Formula  Space group  Method  Result
trigonal BAlAsN  P3m1  PBEsol  energy of formation -0.61 eV/atom
rhombohedral Ba10As5ClBr4  R-3m  PBEsol  volume 36.9 Å³/atom